DFT results

Crystal, Space group, System, Theory, Result
HgCd2Se3, "I-4m2, tetragonal", "Cl dopant on a Se site (next to 4 Cd), substituted fraction x = 1/15", r2SCAN, a-axis length 4.378 angstrom; unit cell dimension c 18.50 angstrom; average of the 4 shortest interatomic distances from the doping site 2.824 angstrom; ΔV_atom/V_atom 1.329 %
Al2Cu3Y, "Cmmm, orthorhombic", -, r2SCAN, a-axis length 5.238 angstrom; unit-cell parameter b 8.746 angstrom; unit cell dimension c 4.102 angstrom